Computed values

Formula & Space group & Case & Method & Result \\
\hline
ordered Ge₁.₅Si₁.₅N₄ & Pm & biaxially strained by -1.5% in the (100) plane, cell otherwise fixed & LDA & directional harmonic mean hole mass ⟨1/m_h*⟩⁻¹ 1.528 m0 \\
Sn2SiGeO8 & Cmmm & at 8 GPa & rigid-ion Morse (force field) & mean atomic volume 10 A^3/atom \\